Relaxed structures from a DFT study of C on N's site next to Ca on Al's site in AlN (P63mc)

They can include metastable forms and reference structures, such as a clean host or a free molecule. Learned potentials proposed many of the starting structures, and made any amorphous part.

A periodic cell (Al149CCaN149), relaxed in r2SCAN:
300
Lattice="15.5355 0 0 -7.7677 13.4541 0 0 0 14.9367" pbc="T T T"
Al -0.002 1.792 0.001
Al 6.216 1.786 -0.001
Al 12.428 1.794 0.001
Al -1.557 4.484 0.001
Al 10.876 4.485 0.001
Al -3.11 7.176 -0.001
Al 6.226 7.183 0.009
Al -4.661 9.867 0.001
Al -1.558 9.867 0.001
Al 1.547 9.873 -0.001
Al -6.215 12.555 -0.001
Al -3.109 12.554 0.001
Al -0.002 12.557 0
Al 6.214 12.559 0.001
N 4.659 4.438 1.839
N 3.066 7.198 1.839
N 0.001 1.795 1.901
N 3.106 1.783 1.895
N 6.215 1.784 1.899
N 9.323 1.787 1.895
N 12.429 1.795 1.9
N -1.552 4.486 1.901
N 1.555 4.486 1.898
N 7.77 4.459 1.872
N 10.876 4.485 1.901
N -3.104 7.178 1.896
N -0.01 7.181 1.895
N 9.341 7.185 1.871
N -4.658 9.868 1.9
N -1.556 9.868 1.901
N 1.545 9.873 1.899
N 4.639 9.882 1.872
N 7.786 9.88 1.871
N -6.211 12.559 1.896
N -3.108 12.555 1.901
N -0.003 12.556 1.898
N 3.102 12.563 1.895
N 6.215 12.559 1.901
N 6.215 7.176 1.956
Al 4.61 6.25 2.29
Al 1.552 0.892 2.486
Al 4.662 0.891 2.487
Al 7.772 0.893 2.487
Al 10.876 0.898 2.49
Al 13.982 0.898 2.491
Al -0.001 3.588 2.49
Al 3.104 3.573 2.467
Al 6.221 3.579 2.477
Al 9.327 3.578 2.49
Al 12.429 3.588 2.491
Al 7.825 6.245 2.473
Al -1.559 6.28 2.486
Al 1.539 6.284 2.467
Al 10.88 6.281 2.492
Al -3.109 8.97 2.489
Al -0.005 8.974 2.487
Al 3.102 8.981 2.477
Al 6.214 9.037 2.473
Al 9.32 8.969 2.485
Al -4.662 11.659 2.489
Al -1.555 11.66 2.488
Al 1.552 11.667 2.487
Al 4.655 11.67 2.49
Al 7.772 11.664 2.492
C 4.236 6.034 4.262
N 7.983 6.146 4.309
N 6.207 9.223 4.309
N 1.553 0.899 4.387
N 4.665 0.892 4.393
N 7.777 0.885 4.389
N 10.88 0.9 4.389
N 13.985 0.907 4.389
N 3.082 3.549 4.376
N 9.358 3.54 4.388
N 0.002 3.59 4.391
N 6.242 3.556 4.389
N 12.439 3.586 4.389
N -1.552 6.278 4.387
N 1.507 6.277 4.376
N 10.923 6.277 4.389
N -3.105 8.972 4.391
N -0.003 8.976 4.393
N 3.093 9.01 4.389
N 9.318 8.968 4.388
N -4.657 11.661 4.391
N -1.553 11.661 4.39
N 1.547 11.675 4.389
N 4.637 11.716 4.388
N 7.79 11.704 4.389
Ca 6.1 7.11 4.861
Al 0 1.795 4.979
Al 3.1 1.757 4.986
Al 6.234 1.765 4.984
Al 9.334 1.776 4.985
Al 12.431 1.796 4.978
Al 4.666 4.305 5.044
Al 7.826 4.448 4.979
Al -1.553 4.485 4.979
Al 1.548 4.482 4.985
Al 10.884 4.483 4.974
Al -3.096 7.18 4.984
Al -0.036 7.189 4.986
Al 9.357 7.158 4.975
Al 2.953 7.271 5.044
Al -4.666 9.864 4.978
Al -1.56 9.872 4.981
Al 1.538 9.898 4.984
Al 4.657 9.936 4.979
Al 7.77 9.907 4.975
Al -3.106 12.55 4.981
Al -6.205 12.565 4.984
Al -0.004 12.556 4.982
Al 3.097 12.578 4.985
Al 6.217 12.567 4.974
N 0.003 1.796 6.88
N 3.107 1.791 6.883
N 6.217 1.789 6.885
N 9.323 1.788 6.886
N 12.43 1.795 6.88
N -1.551 4.487 6.88
N 1.559 4.488 6.884
N 4.665 4.46 6.917
N 7.773 4.476 6.887
N 10.878 4.484 6.879
N -3.103 7.178 6.884
N -0.003 7.178 6.883
N 3.087 7.192 6.917
N 9.323 7.172 6.884
N -4.663 9.866 6.88
N -1.555 9.868 6.881
N 1.55 9.872 6.885
N 4.655 9.876 6.887
N 7.765 9.87 6.884
N -6.211 12.56 6.884
N -3.107 12.556 6.881
N -0.003 12.556 6.882
N 3.102 12.562 6.886
N 6.215 12.561 6.879
N 6.198 7.166 7.104
Al 1.55 0.894 7.475
Al 4.663 0.892 7.474
Al 7.772 0.893 7.475
Al 10.878 0.899 7.475
Al 13.983 0.898 7.468
Al -0.002 3.587 7.47
Al 3.099 3.577 7.494
Al 6.233 3.579 7.495
Al 9.328 3.585 7.473
Al 12.429 3.588 7.468
Al -1.558 6.278 7.475
Al 1.539 6.278 7.494
Al 4.646 6.271 7.531
Al 7.768 6.276 7.502
Al 10.874 6.279 7.47
Al -3.111 8.971 7.47
Al -0.003 8.974 7.474
Al 3.109 8.991 7.495
Al 6.212 8.972 7.502
Al 9.314 8.966 7.467
Al -4.662 11.657 7.47
Al -1.555 11.66 7.472
Al 1.552 11.667 7.475
Al 4.661 11.668 7.473
Al 7.767 11.66 7.47
N 1.552 0.897 9.371
N 4.66 0.895 9.371
N 7.768 0.895 9.372
N 10.877 0.898 9.373
N 13.982 0.899 9.368
N -0.001 3.587 9.369
N 3.101 3.58 9.385
N 6.217 3.584 9.39
N 9.326 3.582 9.373
N 12.43 3.588 9.368
N -1.555 6.278 9.371
N 1.543 6.278 9.385
N 4.628 6.26 9.421
N 7.789 6.263 9.406
N 10.879 6.278 9.371
N -3.108 8.97 9.369
N -0.003 8.971 9.371
N 3.105 8.974 9.39
N 6.211 8.996 9.406
N 9.319 8.969 9.373
N -4.661 11.66 9.369
N -1.554 11.66 9.371
N 1.552 11.663 9.372
N 4.658 11.668 9.373
N 7.769 11.665 9.371
Al 6.213 7.176 9.924
Al -0.002 1.793 9.959
Al 3.105 1.785 9.965
Al 6.215 1.787 9.964
Al 9.323 1.792 9.961
Al 12.43 1.795 9.959
Al -1.555 4.484 9.959
Al 1.547 4.481 9.967
Al 4.656 4.474 9.983
Al 7.777 4.48 9.975
Al 10.877 4.484 9.958
Al -3.108 7.177 9.958
Al -0.009 7.179 9.965
Al 3.095 7.177 9.983
Al 9.327 7.175 9.968
Al -4.663 9.866 9.956
Al -1.557 9.867 9.96
Al 1.547 9.871 9.964
Al 4.661 9.878 9.975
Al 7.77 9.873 9.968
Al -6.214 12.556 9.958
Al -3.109 12.554 9.96
Al -0.002 12.557 9.962
Al 3.106 12.561 9.961
Al 6.215 12.56 9.958
N -0.001 1.794 11.858
N 3.106 1.787 11.86
N 6.213 1.785 11.858
N 9.321 1.791 11.859
N 12.429 1.795 11.858
N -1.555 4.485 11.858
N 1.548 4.482 11.86
N 4.658 4.477 11.88
N 7.771 4.479 11.87
N 10.877 4.483 11.856
N -3.107 7.177 11.857
N -0.007 7.178 11.86
N 3.099 7.178 11.88
N 6.212 7.175 11.851
N 9.325 7.177 11.867
N -4.659 9.868 11.855
N -1.556 9.867 11.858
N 1.545 9.871 11.858
N 4.657 9.873 11.87
N 7.77 9.87 11.867
N -6.214 12.557 11.857
N -3.108 12.555 11.858
N -0.003 12.556 11.86
N 3.104 12.559 11.859
N 6.214 12.561 11.856
Al 1.55 0.894 12.448
Al 4.66 0.892 12.449
Al 7.769 0.894 12.448
Al 10.875 0.898 12.447
Al 13.981 0.897 12.449
Al -0.005 3.585 12.45
Al 3.098 3.579 12.444
Al 6.22 3.577 12.442
Al 9.327 3.585 12.448
Al 12.428 3.587 12.449
Al -1.559 6.278 12.448
Al 1.541 6.275 12.444
Al 4.666 6.282 12.445
Al 7.765 6.281 12.441
Al 10.877 6.277 12.446
Al -3.109 8.97 12.447
Al -0.005 8.972 12.449
Al 3.1 8.98 12.442
Al 6.214 8.966 12.441
Al 9.325 8.972 12.444
Al -4.662 11.659 12.447
Al -1.555 11.66 12.449
Al 1.551 11.663 12.448
Al 4.66 11.668 12.448
Al 7.767 11.664 12.446
N 1.55 0.895 14.346
N 4.66 0.894 14.347
N 7.769 0.894 14.346
N 10.876 0.898 14.345
N 13.981 0.898 14.348
N -0.005 3.586 14.349
N 3.093 3.577 14.337
N 6.22 3.573 14.332
N 9.328 3.584 14.343
N 12.429 3.587 14.348
N -1.558 6.277 14.346
N 1.537 6.273 14.337
N 10.879 6.275 14.341
N -3.108 8.97 14.346
N -0.004 8.971 14.347
N 3.097 8.982 14.332
N 9.326 8.973 14.337
N -4.661 11.66 14.346
N -1.555 11.66 14.348
N 1.552 11.663 14.346
N 4.66 11.669 14.343
N 7.766 11.667 14.341
N 4.662 6.28 14.366
N 7.766 6.279 14.35
N 6.213 8.968 14.35
Al 3.104 1.785 14.932
Al 9.323 1.792 14.935
Al 1.548 4.482 14.93
Al 4.66 4.457 14.887
Al 7.771 4.475 14.92
Al -0.01 7.178 14.932
Al 3.082 7.19 14.887
Al 9.33 7.18 14.921
Al 4.653 9.875 14.92
Al 7.776 9.873 14.921
Al 3.106 12.561 14.935

A periodic cell (Al149CCaN149, charge -1, net moment 1 μB), relaxed in r2SCAN:
300
Lattice="15.5355 0 0 -7.7677 13.4541 0 0 0 14.9367" pbc="T T T"
Al -0.001 1.793 0.002
Al 3.1 1.789 0.001
Al 6.218 1.789 0.001
Al 9.32 1.793 0.002
Al 12.427 1.794 0.001
Al -1.556 4.485 0.002
Al 10.874 4.485 0.002
Al -3.108 7.174 0.001
Al -0.008 7.174 0.001
Al 9.327 7.174 0.001
Al -4.662 9.867 0.003
Al -1.555 9.867 0.003
Al 1.551 9.874 0.001
Al 7.768 9.874 0.001
Al -6.217 12.558 0.001
Al -3.108 12.557 0.003
Al 0 12.558 0.001
Al 3.105 12.558 0.002
Al 6.213 12.558 0.002
N 4.659 4.19 1.813
N 2.851 7.323 1.813
N 6.468 7.323 1.813
N 3.077 1.734 1.896
N 6.242 1.734 1.896
N -0.007 1.792 1.903
N 9.326 1.792 1.903
N 12.427 1.794 1.901
N -1.559 4.481 1.903
N 1.552 4.485 1.902
N 7.766 4.485 1.902
N 10.878 4.481 1.903
N -3.108 7.177 1.898
N -0.068 7.181 1.896
N 9.387 7.181 1.896
N -4.654 9.871 1.9
N -1.563 9.871 1.9
N 1.514 9.922 1.896
N 4.659 9.867 1.902
N 7.804 9.922 1.896
N -3.108 12.548 1.9
N -6.214 12.556 1.898
N -0.003 12.556 1.898
N 3.107 12.563 1.903
N 6.212 12.563 1.903
Al 1.538 0.88 2.494
Al 4.659 0.889 2.482
Al 7.781 0.88 2.494
Al 10.877 0.899 2.492
Al 13.977 0.899 2.492
Al 3.097 3.523 2.48
Al 6.222 3.523 2.48
Al 0 3.589 2.491
Al 9.318 3.589 2.491
Al 12.427 3.584 2.492
Al -1.577 6.275 2.494
Al 1.492 6.303 2.48
Ca 4.659 6.279 2.492
Al 7.827 6.303 2.48
Al 10.895 6.275 2.494
Al -3.108 8.969 2.488
Al -0.009 8.974 2.482
Al 3.054 9.01 2.48
Al 6.264 9.01 2.48
Al 9.327 8.974 2.482
Al -4.663 11.661 2.488
Al -1.554 11.661 2.488
Al 1.544 11.681 2.494
Al 4.659 11.659 2.491
Al 7.774 11.681 2.494
N 1.541 0.885 4.395
N 4.659 0.887 4.391
N 7.778 0.885 4.395
N 10.876 0.899 4.393
N 13.978 0.899 4.393
N 3.086 3.544 4.39
N 6.232 3.544 4.39
N -0.004 3.587 4.393
N 9.322 3.587 4.393
N 12.427 3.585 4.393
N -1.571 6.275 4.395
N 1.504 6.284 4.39
N 7.814 6.284 4.39
N 10.889 6.275 4.395
N -3.108 8.969 4.392
N -0.01 8.974 4.391
N 3.077 9.009 4.39
N 6.241 9.009 4.39
N 9.328 8.974 4.391
N -4.662 11.661 4.392
N -1.554 11.661 4.392
N 1.548 11.676 4.395
N 4.659 11.663 4.393
N 7.771 11.676 4.395
C 4.659 6.279 4.739
Al -0.003 1.794 4.98
Al 3.096 1.771 4.981
Al 6.223 1.771 4.981
Al 9.322 1.794 4.98
Al 12.427 1.794 4.981
Al 4.659 4.385 5.024
Al -1.555 4.483 4.98
Al 1.56 4.489 4.974
Al 7.759 4.489 4.974
Al 10.874 4.483 4.98
Al -3.108 7.177 4.986
Al -0.027 7.179 4.981
Al 3.019 7.226 5.024
Al 6.299 7.226 5.024
Al 9.345 7.179 4.981
Al -4.658 9.869 4.979
Al -1.558 9.869 4.979
Al 1.537 9.887 4.981
Al 4.659 9.858 4.974
Al 7.782 9.887 4.981
Al -6.214 12.557 4.986
Al -3.108 12.553 4.979
Al -0.003 12.557 4.986
Al 3.107 12.559 4.98
Al 6.212 12.559 4.98
N -0.003 1.793 6.881
N 3.101 1.782 6.885
N 6.217 1.782 6.885
N 9.321 1.793 6.881
N 12.427 1.794 6.882
N 4.659 4.436 6.931
N -1.557 4.484 6.881
N 1.552 4.485 6.883
N 7.766 4.485 6.883
N 10.876 4.484 6.881
N -3.108 7.178 6.885
N -0.014 7.178 6.885
N 3.063 7.2 6.931
N 6.255 7.2 6.931
N 9.333 7.178 6.885
N -4.659 9.868 6.88
N -1.558 9.868 6.88
N 1.544 9.876 6.885
N 4.659 9.866 6.883
N 7.775 9.876 6.885
N -6.213 12.556 6.885
N -3.108 12.554 6.88
N -0.004 12.556 6.885
N 3.105 12.559 6.881
N 6.213 12.559 6.881
Al 4.659 6.279 7.406
Al 1.549 0.894 7.472
Al 4.659 0.893 7.47
Al 7.769 0.894 7.472
Al 10.874 0.898 7.47
Al 13.98 0.898 7.47
Al -0.002 3.588 7.466
Al 3.096 3.574 7.485
Al 6.223 3.574 7.485
Al 9.321 3.588 7.466
Al 12.427 3.587 7.47
Al -1.559 6.278 7.472
Al 1.535 6.277 7.485
Al 7.783 6.277 7.485
Al 10.878 6.278 7.472
Al -3.108 8.971 7.471
Al -0.005 8.971 7.47
Al 3.099 8.985 7.485
Al 6.22 8.985 7.485
Al 9.323 8.971 7.47
Al -4.661 11.66 7.471
Al -1.556 11.66 7.471
Al 1.551 11.665 7.472
Al 4.659 11.661 7.466
Al 7.768 11.665 7.472
N 4.659 6.279 9.342
N 1.549 0.895 9.37
N 4.659 0.894 9.368
N 7.769 0.895 9.37
N 10.875 0.898 9.369
N 13.98 0.898 9.369
N -0.006 3.585 9.365
N 3.099 3.582 9.381
N 6.22 3.582 9.381
N 9.324 3.585 9.365
N 12.427 3.587 9.369
N -1.558 6.277 9.37
N 1.544 6.276 9.381
N 7.775 6.276 9.381
N 10.876 6.277 9.37
N -3.108 8.97 9.37
N -0.004 8.971 9.368
N 3.104 8.978 9.381
N 6.215 8.978 9.381
N 9.323 8.971 9.368
N -4.661 11.66 9.37
N -1.556 11.66 9.37
N 1.552 11.664 9.37
N 4.659 11.666 9.365
N 7.766 11.664 9.37
Al 4.659 4.493 9.948
Al 3.113 7.172 9.948
Al 6.206 7.172 9.948
Al -0.003 1.794 9.959
Al 3.105 1.789 9.96
Al 6.213 1.789 9.96
Al 9.321 1.794 9.959
Al 12.427 1.794 9.96
Al -1.555 4.484 9.959
Al 1.546 4.481 9.959
Al 7.773 4.481 9.959
Al 10.874 4.484 9.959
Al -3.108 7.176 9.959
Al -0.006 7.178 9.96
Al 9.324 7.178 9.96
Al -4.661 9.867 9.961
Al -1.556 9.867 9.961
Al 1.548 9.869 9.96
Al 4.659 9.874 9.959
Al 7.77 9.869 9.96
Al -6.215 12.557 9.959
Al -3.108 12.557 9.961
Al -0.002 12.557 9.959
Al 3.107 12.558 9.959
Al 6.212 12.558 9.959
N 1.544 4.48 11.849
N 7.774 4.48 11.849
N 4.659 9.875 11.849
N -0.003 1.794 11.857
N 3.106 1.786 11.853
N 6.213 1.786 11.853
N 9.322 1.794 11.857
N 12.427 1.794 11.859
N -1.556 4.484 11.857
N 4.659 4.49 11.857
N 10.875 4.484 11.857
N -3.108 7.177 11.856
N -0.008 7.18 11.853
N 3.11 7.173 11.857
N 6.209 7.173 11.857
N 9.326 7.18 11.853
N -4.661 9.867 11.859
N -1.556 9.867 11.859
N 1.546 9.87 11.853
N 7.773 9.87 11.853
N -6.215 12.557 11.856
N -3.108 12.556 11.859
N -0.002 12.557 11.856
N 3.106 12.559 11.857
N 6.212 12.559 11.857
Al 1.551 0.896 12.447
Al 4.659 0.897 12.45
Al 7.767 0.896 12.447
Al 10.873 0.897 12.449
Al 13.981 0.897 12.45
Al 3.1 3.585 12.434
Al 6.218 3.585 12.434
Al 12.427 3.588 12.449
Al -1.556 6.278 12.447
Al 1.547 6.276 12.434
Al 7.772 6.276 12.434
Al 10.875 6.278 12.447
Al -3.108 8.969 12.449
Al -0.002 8.97 12.45
Al 3.106 8.976 12.434
Al 6.213 8.976 12.434
Al 9.32 8.97 12.45
Al -4.662 11.661 12.449
Al -1.555 11.661 12.449
Al 1.552 11.662 12.447
Al 7.767 11.662 12.447
Al -0.002 3.587 12.451
Al 9.321 3.587 12.451
Al 4.659 6.279 12.48
Al 4.659 11.662 12.451
N 1.546 0.893 14.342
N 4.659 0.895 14.347
N 7.772 0.893 14.342
N 10.875 0.898 14.348
N 13.979 0.898 14.348
N -0.006 3.585 14.349
N 3.085 3.573 14.317
N 6.233 3.573 14.317
N 9.325 3.585 14.349
N 12.427 3.587 14.348
N -1.561 6.276 14.342
N 1.529 6.268 14.317
N 7.79 6.268 14.317
N 10.88 6.276 14.342
N -3.108 8.969 14.347
N -0.003 8.971 14.347
N 3.103 8.995 14.317
N 6.216 8.995 14.317
N 9.322 8.97 14.347
N -4.662 11.661 14.347
N -1.555 11.661 14.347
N 1.552 11.668 14.342
N 4.659 11.666 14.349
N 7.767 11.668 14.342
N 4.659 6.279 14.405
Al 4.659 4.43 14.927
Al 1.555 4.486 14.932
Al 7.764 4.486 14.932
Al 3.058 7.203 14.927
Al 6.261 7.203 14.927
Al 4.659 9.864 14.932

A periodic cell (Al149CCaN149, charge -2), relaxed in r2SCAN:
300
Lattice="15.5355 0 0 -7.7677 13.4541 0 0 0 14.9367" pbc="T T T"
Al -0.001 1.794 0.002
Al 3.102 1.794 -0.001
Al 6.217 1.794 -0.001
Al 9.319 1.794 0.002
Al 12.427 1.794 0.001
Al -1.554 4.485 0.002
Al 10.873 4.485 0.002
Al -3.108 7.174 0.001
Al -0.003 7.172 -0.001
Al 9.322 7.172 -0.001
Al -4.663 9.866 0.004
Al -1.554 9.866 0.004
Al 1.554 9.87 -0.001
Al 7.764 9.87 -0.001
Al -6.217 12.558 0.001
Al -3.108 12.558 0.004
Al 0 12.558 0.001
Al 3.106 12.557 0.002
Al 6.213 12.557 0.002
N 4.659 4.187 1.8
N 2.848 7.325 1.8
N 6.471 7.325 1.8
N 3.076 1.734 1.892
N 6.242 1.734 1.892
N -0.007 1.792 1.903
N 9.326 1.792 1.903
N 12.427 1.794 1.901
N -1.559 4.481 1.903
N 1.552 4.485 1.894
N 7.766 4.485 1.894
N 10.878 4.481 1.903
N -3.108 7.177 1.898
N -0.068 7.18 1.892
N 9.387 7.18 1.892
N -4.654 9.871 1.9
N -1.563 9.871 1.9
N 1.515 9.922 1.892
N 4.659 9.866 1.894
N 7.804 9.922 1.892
N -3.108 12.548 1.9
N -6.214 12.557 1.897
N -0.003 12.557 1.898
N 3.107 12.563 1.902
N 6.211 12.563 1.902
Al 1.54 0.881 2.495
Al 4.659 0.892 2.482
Al 7.779 0.881 2.495
Al 10.876 0.899 2.493
Al 13.978 0.899 2.493
Al 3.102 3.528 2.481
Al 6.217 3.528 2.481
Al 0.004 3.591 2.491
Al 9.314 3.591 2.491
Al 12.427 3.584 2.493
Al -1.575 6.276 2.495
Al 1.498 6.305 2.481
Ca 4.659 6.279 2.523
Al 7.82 6.305 2.481
Al 10.893 6.276 2.495
Al -3.108 8.969 2.489
Al -0.006 8.972 2.482
Al 3.056 9.003 2.481
Al 6.262 9.003 2.481
Al 9.324 8.972 2.482
Al -4.663 11.661 2.489
Al -1.554 11.661 2.489
Al 1.545 11.679 2.494
Al 4.659 11.654 2.491
Al 7.774 11.679 2.494
N 1.541 0.884 4.394
N 4.659 0.886 4.39
N 7.778 0.884 4.394
N 10.876 0.899 4.393
N 13.978 0.899 4.393
N 3.084 3.54 4.385
N 6.234 3.54 4.385
N -0.003 3.587 4.393
N 9.321 3.587 4.393
N 12.427 3.585 4.393
N -1.572 6.275 4.394
N 1.5 6.284 4.385
N 7.818 6.284 4.385
N 10.89 6.275 4.394
N -3.108 8.969 4.392
N -0.011 8.975 4.39
N 3.075 9.012 4.385
N 6.243 9.012 4.385
N 9.33 8.975 4.39
N -4.662 11.66 4.392
N -1.555 11.66 4.392
N 1.547 11.677 4.394
N 4.659 11.662 4.393
N 7.772 11.677 4.394
C 4.659 6.279 4.836
Al -0.001 1.796 4.979
Al 3.097 1.776 4.983
Al 6.221 1.776 4.983
Al 9.319 1.796 4.979
Al 12.427 1.794 4.981
Al 4.659 4.418 5.032
Al -1.553 4.484 4.979
Al 1.569 4.495 4.973
Al 7.749 4.495 4.973
Al 10.872 4.484 4.979
Al -3.108 7.177 4.986
Al -0.021 7.177 4.983
Al 3.048 7.209 5.032
Al 6.271 7.209 5.032
Al 9.34 7.177 4.983
Al 4.659 9.847 4.973
Al -4.66 9.868 4.979
Al -1.557 9.868 4.979
Al 1.541 9.883 4.983
Al 7.778 9.883 4.983
Al -6.215 12.557 4.986
Al -3.108 12.555 4.979
Al -0.002 12.557 4.986
Al 3.107 12.556 4.979
Al 6.212 12.556 4.979
N -0.004 1.792 6.881
N 3.094 1.768 6.885
N 6.224 1.768 6.885
N 9.323 1.792 6.881
N 12.427 1.794 6.881
N 4.659 4.362 6.946
N -1.558 4.483 6.881
N 1.551 4.484 6.884
N 7.768 4.484 6.884
N 10.877 4.483 6.881
N -3.108 7.178 6.885
N -0.029 7.178 6.885
N 2.999 7.237 6.946
N 6.32 7.237 6.946
N 9.348 7.178 6.885
N -4.658 9.869 6.881
N -1.559 9.869 6.881
N 1.536 9.889 6.885
N 4.659 9.868 6.884
N 7.783 9.889 6.885
N -6.213 12.556 6.885
N -3.108 12.552 6.881
N -0.004 12.556 6.885
N 3.105 12.561 6.881
N 6.213 12.561 6.881
Al 4.659 6.279 7.088
Al 1.548 0.891 7.472
Al 4.659 0.895 7.468
Al 7.771 0.891 7.472
Al 10.874 0.898 7.469
Al 13.98 0.898 7.469
Al 0.001 3.589 7.464
Al 3.096 3.565 7.49
Al 6.222 3.565 7.49
Al 9.318 3.589 7.463
Al 12.427 3.587 7.469
Al -1.562 6.278 7.472
Al 1.528 6.282 7.49
Al 7.791 6.282 7.49
Al 10.881 6.278 7.472
Al -3.108 8.971 7.47
Al -0.003 8.97 7.468
Al 3.091 8.989 7.49
Al 6.228 8.989 7.49
Al 9.321 8.97 7.468
Al -4.661 11.66 7.47
Al -1.556 11.66 7.47
Al 1.549 11.667 7.472
Al 4.659 11.658 7.463
Al 7.769 11.667 7.472
N 4.659 6.279 9.285
N 1.547 0.893 9.372
N 4.659 0.892 9.368
N 7.771 0.893 9.371
N 10.875 0.898 9.369
N 13.979 0.898 9.369
N -0.01 3.583 9.364
N 3.089 3.574 9.385
N 6.23 3.574 9.385
N 9.329 3.583 9.364
N 12.427 3.586 9.369
N -1.561 6.277 9.371
N 1.532 6.271 9.385
N 7.787 6.271 9.385
N 10.879 6.277 9.371
N -3.108 8.97 9.371
N -0.006 8.972 9.368
N 3.102 8.991 9.385
N 6.216 8.991 9.385
N 9.324 8.972 9.368
N -4.661 11.66 9.371
N -1.556 11.66 9.371
N 1.551 11.667 9.371
N 4.659 11.67 9.364
N 7.768 11.667 9.371
Al 4.659 4.515 9.9
Al 3.132 7.16 9.9
Al 6.186 7.16 9.9
Al -0.003 1.794 9.958
Al 3.105 1.79 9.959
Al 6.213 1.79 9.959
Al 9.321 1.794 9.958
Al 12.427 1.794 9.959
Al -1.555 4.484 9.958
Al 1.545 4.481 9.956
Al 7.773 4.481 9.956
Al 10.874 4.484 9.958
Al -3.108 7.176 9.96
Al -0.005 7.177 9.959
Al 9.324 7.177 9.959
Al -4.662 9.867 9.96
Al -1.555 9.866 9.96
Al 1.549 9.869 9.959
Al 4.659 9.874 9.956
Al 7.769 9.869 9.959
Al -6.216 12.557 9.96
Al -3.108 12.558 9.96
Al -0.001 12.557 9.96
Al 3.107 12.558 9.958
Al 6.212 12.558 9.958
N 1.542 4.479 11.846
N 4.659 4.488 11.833
N 7.777 4.479 11.846
N 3.109 7.174 11.833
N 6.21 7.174 11.833
N 4.659 9.879 11.846
N -0.004 1.793 11.857
N 3.106 1.783 11.852
N 6.213 1.783 11.852
N 9.322 1.793 11.857
N 12.427 1.794 11.859
N -1.557 4.483 11.857
N 10.875 4.483 11.857
N -3.108 7.177 11.857
N -0.011 7.181 11.852
N 9.33 7.181 11.852
N -4.66 9.868 11.859
N -1.557 9.868 11.859
N 1.543 9.872 11.852
N 7.776 9.872 11.852
N -6.214 12.557 11.858
N -3.108 12.555 11.859
N -0.003 12.557 11.858
N 3.106 12.56 11.857
N 6.213 12.56 11.857
Al 1.552 0.897 12.447
Al 4.659 0.897 12.449
Al 7.766 0.897 12.447
Al 10.873 0.897 12.449
Al 13.981 0.897 12.45
Al -0.001 3.588 12.45
Al 3.105 3.589 12.419
Al 6.213 3.589 12.419
Al 9.319 3.588 12.45
Al 12.427 3.589 12.45
Al -1.555 6.279 12.447
Al 1.553 6.278 12.419
Al 4.659 6.279 12.45
Al 7.766 6.278 12.419
Al 10.873 6.279 12.447
Al -3.108 8.969 12.449
Al -0.001 8.97 12.449
Al 3.107 8.969 12.419
Al 6.212 8.969 12.419
Al 9.32 8.97 12.448
Al -4.662 11.661 12.449
Al -1.555 11.661 12.449
Al 1.552 11.66 12.447
Al 4.659 11.66 12.45
Al 7.766 11.66 12.447
N 1.546 0.893 14.341
N 4.659 0.895 14.346
N 7.772 0.893 14.341
N 10.875 0.898 14.348
N 13.979 0.898 14.348
N -0.007 3.585 14.347
N 3.086 3.573 14.306
N 6.233 3.573 14.306
N 9.326 3.585 14.347
N 12.427 3.586 14.348
N -1.561 6.275 14.341
N 1.53 6.269 14.306
N 7.789 6.269 14.306
N 10.88 6.275 14.341
N -3.108 8.97 14.347
N -0.003 8.971 14.346
N 3.103 8.994 14.306
N 6.215 8.994 14.306
N 9.322 8.971 14.346
N -4.662 11.66 14.347
N -1.555 11.66 14.347
N 1.552 11.668 14.341
N 4.659 11.667 14.347
N 7.767 11.668 14.341
N 4.659 6.279 14.38
Al 4.659 4.436 14.92
Al 1.558 4.488 14.926
Al 7.76 4.488 14.926
Al 3.063 7.2 14.92
Al 6.255 7.2 14.92
Al 4.659 9.86 14.926
